Computed values

At the level of a mean-field microkinetic model on rev-vdW-DF2 (worse than guessing on published processes), two-step thermal ALD of Rh on Rh(100), with a [RhCl(PF₃)₂]2 dose followed by a N₂H₄ dose (doses: 10 Pa for 2 s then 100 Pa for 10 s, with 5 s purges) (remark: this model missed its lab check; self-limited growth) shows a net Rh deposition per ALD cycle at 100 °C of 0.65 atoms/nm² and a net Rh deposition per ALD cycle at 200 °C of 1.7 atoms/nm².